At the r2SCAN+D3(BJ) level, C2Cl4N3P in Cmcm (at 4 GPa) shows a lowest ω_opt(Γ) (< 0 if imaginary) of 44.63 cm^-1.
At the hybrid DFT (HSE06) level, MnTe5F in P-1 shows a density of states within about 0.2 eV of the Fermi energy of 0.229 states/eV per atom, a spin polarization around the Fermi energy of 35.12 % and a maximum local spin moment of 4.432 μB.